Calculated properties

WNi8 (I4/mmm) was studied in DFT (PBEsol), where its average volume per atom equals 10.9 Å3/atom.